First-principles data

Calculations on N on O's site next to interstitial H in alpha-Al2O3 (space group R-3c) (charge +1, C1 symmetry) with RPBE at r2SCAN's lattice yield a H···A distance (A = nearest acceptor faced by the defect H, here O) of 1.831 angstrom and a N-H bond distance at the defect site of 1.034 angstrom.